According to derived from r2SCAN and from diffusion Monte Carlo on cohesion (with LDA's fixed nodes), BaB2O4 (R3c) has a cohesive energy per volume by diffusion Monte Carlo of 0.472 eV/Å³. At the derived from r2SCAN and from diffusion Monte Carlo on cohesion (with LDA's fixed nodes) level, rock salt MgO shows a cohesive energy per volume by diffusion Monte Carlo of 0.549 eV/Å³. According to derived from r2SCAN and from diffusion Monte Carlo on cohesion (with LDA's fixed nodes), kotoite (Mg3(BO3)2) has a cohesive energy per volume by diffusion Monte Carlo of 0.644 eV/Å³. According to derived from r2SCAN and from diffusion Monte Carlo on cohesion (with LDA's fixed nodes), beta-B2O3 (Cmc21) has a cohesive energy per volume by diffusion Monte Carlo of 0.902 eV/Å³. At the derived from r2SCAN and from diffusion Monte Carlo on cohesion (with LDA's fixed nodes) level, rock-salt CaO (Fm-3m) shows a cohesive energy per volume by diffusion Monte Carlo of 0.399 eV/Å³. At the derived from r2SCAN and from diffusion Monte Carlo on cohesion (with LDA's fixed nodes) level, AlSiO3 (P-31m) shows a cohesive energy per volume by diffusion Monte Carlo of 0.588 eV/Å³. At the derived from r2SCAN and from diffusion Monte Carlo on cohesion (with LDA's fixed nodes) level, X2 phase Y2SiO5 shows a cohesive energy per volume by diffusion Monte Carlo of 0.534 eV/Å³. At the derived from r2SCAN and from diffusion Monte Carlo on cohesion (with LDA's fixed nodes) level, Ca2Zr3O8 (C2/m) shows a cohesive energy per volume by diffusion Monte Carlo of 0.488 eV/Å³. According to derived from r2SCAN and from diffusion Monte Carlo on cohesion (with LDA's fixed nodes), Mg3TeO6 (R-3) has a cohesive energy per volume by diffusion Monte Carlo of 0.417 eV/Å³. At the derived from r2SCAN and from diffusion Monte Carlo on cohesion (with LDA's fixed nodes) level, huntite-type YAl3(BO3)4 shows a cohesive energy per volume by diffusion Monte Carlo of 0.751 eV/Å³. According to derived from r2SCAN and from diffusion Monte Carlo on cohesion (with LDA's fixed nodes), B8O (Cm) has a cohesive energy per volume by diffusion Monte Carlo of 0.846 eV/Å³.